DFT results

Compound; Space group; Theory; Remark; KCl–KH mixing energy (Fm-3m endmembers as reference) [meV/atom]
K2HCl; P4/mmm, #123; r2SCANh; doubtful: it includes the strain energy of another functional's geometry; 33.74